Simulation summary

compound & space group & case & theory & result \\
\hline
cubic niobium & No. 229 & substitutional chromium dopant & RPBE on r2SCAN geometries & magnetic moment of Cr 1.93 μB \\
cubic tungsten mononitride & No. 221 & Cr$_\text{i}$ migration & PBEsol on r2SCAN geometries & magnetic moment of Cr (at the transition state) 1.22 μB \\
hexagonal tantalum diboride & No. 191 & one extra Cr atom, kick-out configuration on an B site & DFT-r2SCAN & magnetic moment of Cr 0 μB; relaxation volume 20.3 Å³; shortest Cr-B distance 1.94 Å \\